Calculated properties

Calculations on orthorhombic TiIrSi (space group Pnma) (pressure: 10 GPa) with LDA yield an average DOS within approximately ±0.4 eV of the Fermi level of 0.632 states/eV per atom.
With HSE06, we obtain for orthorhombic NbV2CrN4 (space group Cmmm) (remark: doubtful) an average DOS within approximately ±0.2 eV of the Fermi level of 0.184 states/eV per atom, a spin polarisation near the Fermi level of -34.90 % and a largest on-site spin moment of 2.580 μ_B.
With HSE06, we obtain for trigonal CdSbAs (space group P3m1) a computed band gap of 0.00 eV.
With mBEEF, we obtain for NbAl4 (space group I4/m) an average DOS within approximately ±0.2 eV of the Fermi level of 0.500 states/eV per atom.